Simulation summary

## interstitial H near the interface of Si4O5N2 on Si(001), 2.5 Å into the Si from interface 2, bonded to 2 Si at charge +1, bonded to 1 Si at charge -1
HISS results
remark: one site in one model; a metastable level in HSE06; its depth differs with its charge; the same calculation in HSE06 missed its lab check
thermodynamic transition level ε(+1/0) relative to the Si valence band maximum: 1.03 eV
thermodynamic transition level ε(0/-1) relative to the Si valence band maximum: 0.95 eV

## Ru(0001)-(1×1)-H with H in all fcc hollows, C atom (in C6H19N2Si, which has no bond to the surface; bonded to 3 H and N; C-N 1.46 Å) of reacted SiMe2(NMe2)2 (turned into C6H19N2Si (with H from the slab, with no bond to the surface)), 0.99 nm⁻² coverage
r2SCAN ΔSCF on r2SCAN+rVV10 geometries results
remark: not checked against measurements; other products may be lower
initial-state part of the C 1s shift (relative to C bonded to 3 H and N in gaseous SiMe2(NMe2)2, after adding the adsorbate-free surface's work function): 2.06 eV

## perovskite SrTiO₃ with 6 Sr replaced by Ba in a supercell of 8 formula units, one quasi-random cell, stress-free, space group Cm, pseudocubic axes a ≤ b ≤ c, single domain at 0 K and fixed strain
r2SCAN+rVV10 with PBEsol's Born charges and ε∞ results
remark: this method missed its lab check; functionals disagree over twofold along one direction; the cell is polar, so this may be a frozen ferroelectric's response; omits the quantum motion that keeps real SrTiO3 non-polar
lowest principal static k-value: 39.8
intermediate principal static dielectric constant: 78.6
static dielectric constant εs (largest principal component): 89.7

## (110)-oriented MgF₂ surface, reaction Mg* + F* + SiI4(g) → MgI* + SiFI3(g) at a top Mg atom (originally bonded to 5 F), lateral cell area of 1.58 nm²
rev-vdW-DF2//r2SCAN+rVV10 results
remark: not checked against measurements
reaction energy of ligand uptake: 0.14 eV

## B at the coincidence interface of Cu(111) with N-terminated TiN(111), substituting on the most compressed Cu site, one solute atom per 0.66 nm², matched at 4:3 surface cells, rotated by 30°, TiN strained by -2.4% and -2.4%
r2SCAN results
remark: not checked against measurements; an idealized interface, with no sites tried inside the TiN
solute segregation energy, referenced to an interstitial site in bulk Cu (negative values favour segregation): -1.14 eV

## a-In–Ga–Zn–O with cation ratio In:Ga:Zn = 2:1:2, Zn atom (with a share of the trapped electrons; neighbours O at 2.01 and 2.02 Å; nearest metal In at 2.87 Å; 1.52 Å from the defect) at an O vacancy (charge 0; the missing O was bonded to 2 In, 1 Ga and 1 Zn; nearest metals Zn at 1.5 Å, In at 1.9 Å, Ga at 2.5 Å, In at 2.6 Å and Zn at 3.1 Å)
LAK on r2SCAN geometries results
remark: such values missed their lab check; a learned potential made the glass
⁶⁷Zn quadrupolar coupling constant C_Q: 37.7 MHz
quadrupole asymmetry parameter η: 0.28

## a-TiO₂ slab with 4.1 surface OH per nm², reaction OH* + EtOH → OEt* + H2O (EtOH = ethanol), 1.46 nm² surface unit cell, gas-phase pressure of 10 Pa
transition-state theory on optB88-vdW//r2SCAN+rVV10 results
remark: r2SCAN+rVV10 missed its lab check on sticking probabilities; a lower path may exist; one patch of a glass that a learned potential made; the saddle may be that of another motion
common logarithm of the net per-site reaction rate in s⁻¹ at 150 °C, competition from other reactions ignored: 3.8
common logarithm of the net per-site reaction rate in s⁻¹ at 250 °C, competition from other reactions ignored: 3.9
common logarithm of the net per-site reaction rate in s⁻¹ at 350 °C, competition from other reactions ignored: 3.8
common logarithm of the net per-site reaction rate in s⁻¹ at 450 °C, competition from other reactions ignored: 3.7

## Hf3Ni7 [P-1], r2SCAN structure, axes a < b < c
r2SCAN+SOC + Boltzmann transport with a constant mean free path results
remark: not checked against measurements
relative resistivity change in a transverse magnetic field (orbital effect, averaged over three axes, B times mean free path of 100 T nm): 2.7 %
relative resistivity change in a transverse magnetic field (orbital effect, averaged over three axes, B times mean free path of 1000 T nm): 71 %
orbital Δρ∥/ρ0 averaged over three axes at Bℓ = 100 T·nm: 1.5 %
orbital Δρ∥/ρ0 averaged over three axes at Bℓ = 1000 T·nm: 33 %

## anatase cell of 8 TiO₂ units with 1 of its oxygen atoms replaced by sulfur, stress-free, space group P1, the ideal anatase cell's axes a ≤ b
PBEsol results
remark: not checked against measurements; functionals give different space groups; the cell is polar, so this may be a frozen ferroelectric's response; includes local shifts around the defects
point-charge polarization with formal ionic charges: 14.2 μC cm⁻²

## α-cristobalite SiO2(101) with 4.9 single silanols per nm², reaction O-H* + MoOCl4 → O-MoOCl3* + HCl (first ligand exchange), 1.63 nm² cell
HSE06-D3(BJ)//r2SCAN+rVV10 results
remark: r2SCAN+rVV10 missed its lab check on barriers
activation barrier from the adsorbed state: 0.59 eV
ΔETS with reactants at infinite separation as reference: -0.41 eV
reverse barrier from the adsorbed products: 0.49 eV
overall activation energy, largest rise from any state to a later one, with desorption included: 0.75 eV

## splitting of Si(CH₃)₃–OH (a cluster mimicking low-k organosilica) at the Si–O bond by HF under aqueous conditions, adduct-free direct pathway, 1 M etchant, 3 added explicit waters
ωB97M-V/SMD//B3LYP-D4 results
remark: this method missed its lab check
ΔGRC relative to isolated reactants (T = 25 °C): 24.5 kJ/mol
Gibbs energy at 25 °C of the activated complex (forming Si···F, breaking Si···O) minus that of the isolated reactants: 97.5 kJ/mol
ΔG of the product complex vs. separated reactants (25 °C): 1.5 kJ/mol

## first intermediate in the aqueous cleavage of the Si-O bond of Si(OH)3-OSiH3 (a cluster model of SiO2) by water (helped by H2SO4), 3 further explicit waters, etchant at 1 mol/L, its parts already together, associative path; at this point: adduct
ωB97M-V/SMD//B3LYP-D4 results
WBI of the Si–O bond to the leaving group: 0.41
IAO charge on the central Si atom: 1.89 e
intrinsic atomic orbital (IAO) charge of the departing oxygen: -0.86 e

## W at the Σ5 (210)[001] symmetric tilt grain boundary in fcc Ir, substituting for Ir, 6.05 solute atoms per nm²
r2SCAN + Landauer transport results
remark: this method missed its lab check on pure metals' clean boundaries; may not be converged
ΔRA relative to the clean boundary: 0.585 fΩ m²
RA: 1.04 fΩ m²
electron reflection coefficient R (mean): 68.1 %
area-normalised Landauer conductance, G/A: 0.6547 ×10¹⁵ S/m²

## TiN(100) slab, initially bare, with Br surface coverage of 16.8 atoms per square nanometre, reaction Br(g) → Br(surface), lateral cell area of 0.71 nm²
rev-vdW-DF2//r2SCAN+rVV10 results
remark: not checked against measurements; a rebuilt layer, which a real surface needn't reach; the slab may be too thin
mean differential reaction energy over the range from zero to this coverage: -2.19 eV

## amorphous In-Ga-Zn oxide (In:Ga:Zn = 3:1:2), Ga atom (bonded to 5 O; to 4 O without the defect; 3.38 Å from the defect) at interstitial H (charge -1; as H on metal; nearest metals Zn at 1.7 Å, In at 1.9 Å, Ga at 2.4 Å, Zn at 3.2 Å and In at 3.3 Å)
r2SCAN results
remark: such values missed their lab check; a learned potential made the glass; usually not the lowest form at this charge
⁷¹Ga quadrupole coupling C_Q (eQV_zz/h): 15.1 MHz
quadrupole asymmetry parameter η: 0.23

## an isolated pair of neutral He and Ca atoms, lowest electronic state found, the interaction energy over the bare nuclei's repulsion
scalar-relativistic r2SCAN results
remark: not checked against measurements
screening function of the repulsive pair potential at 2 Å: 0.00253
screening function of the repulsive pair potential at 2.2 Å: 0.00199
screening function of the repulsive pair potential at 2.4 Å: 0.00165
screening function of the repulsive pair potential at 2.6 Å: 0.00137
screening function of the repulsive pair potential at 2.8 Å: 0.00113
screening function of the repulsive pair potential at 3 Å: 0.000903

## polar Pca2₁ orthorhombic Hf₀.₅Zr₀.₅O₂, (011) layer biaxially strained by -2%, one Hf₁₆Zr₁₆O₆₄ quasirandom cell, no configurational averaging
LDA results
remark: not checked against measurements
average low-frequency dielectric constant at constant strain: 22.0
εzz^S (static, z along the film normal): 23.6
direction-averaged optical permittivity: 5.34
static relative permittivity εr along the long axis a at constant strain: 18.9
low-frequency dielectric constant along [010], clamped cell: 24.3
polar-axis (c) static dielectric constant, strain-clamped: 22.7

## gas-phase dissociative electron attachment e⁻ + GeMe3(NHtBu) → GeMe3⁻ + NHtBu
PBE0-D3(BJ)//ωB97X-D3(BJ) results
remark: not checked against measurements
minimum energy thermochemically required for the reaction at 0 K: 2.27 eV

## bare β-Si3N4(0001), N atom (bonded to 2 H and C, and to Si of the surface) of intact adsorbed aniline, coverage 0.67 per nm²
r2SCAN on r2SCAN+rVV10 geometries results
remark: the surface is metastable, as it has a lower form
ground-state Bader charge of N: -1.43 e
N Bader charge (core-hole state, incl. hole charge): -1.35 e
Bader electrons gained by the adsorbate upon core-hole creation (overestimates the charge transfer): 0.28

## a-InGaZnO₄ (cooling rate 3 K/ps), O atom (bonded to 2 In, 1 Ga and 1 Zn; to 1 In, 1 Ga and 1 Zn without the defect; 2.85 Å from the defect) at interstitial H (charge -1; as H on metal; nearest metals Zn at 1.6 Å, Zn at 1.8 Å, Ga at 3.0 Å, Zn at 3.4 Å and Zn at 3.4 Å)
r2SCAN results
remark: not checked against measurements; a learned potential made the glass; usually not the lowest form at this charge; includes a lasting rearrangement of the glass; without the cell's charged background, about 0.2 eV higher per unit of positive charge; with the core hole its sign may differ
initial-state O 1s core-level binding energy shift relative to the O average in the defect-free film: -0.03 eV
O 1s binding energy shift without final-state effects, relative to the same atom in the absence of the defect: -0.08 eV

## CoSi (cobalt monosilicide) [P2₁3], freestanding 2.41-nm-thick (100)-oriented thin film, 44 atomic layers, both surfaces Co/Si-terminated and cleaved 0.87 Å above the next Co/Si layer
RPBE on rescaled r2SCAN geometries results
remark: functionals differ widely on its moments
density of states at the Fermi level: 0.374 states/(eV atom)

## bixbyite indium sesquioxide [Ia3̄], indium vacancy (V_In), 6-fold O-coordinated In site, mean distance 2.19 Å, total magnetic moment 2 μB for q = +1 and 1 μB for q = 0
HSE06 results
remark: the same atoms are lower as another defect; the host also self-traps holes; such energies were too low in their lab check
vertical absorption energy for exciting a valence band electron to the defect at charge +1: 1.94 eV

## gaseous WS⁺, quartet, cation of: tungsten monosulfide
ωB97X-D3(BJ) results
Hirshfeld charge of the tungsten atom: 0.87 e
Hirshfeld charge of the sulfur atom: 0.13 e
Hirshfeld spin population on the W atom: 3.24
Hirshfeld spin population on the S atom: -0.24

## the gas-phase reaction GeCl3(OEt) → GeCl3(OH) + C2H4
ωB97M-V//PBE0-D3(BJ) results
remark: not checked against measurements
enthalpy of activation, ΔH‡, at T = 298 K for one step: 243.8 kJ/mol
ΔG‡ (298 K, 1 bar), one step: 241 kJ/mol
ΔG‡ (500 K, 1 bar), one step: 239 kJ/mol
ΔG‡ (700 K, 1 bar), one step: 236 kJ/mol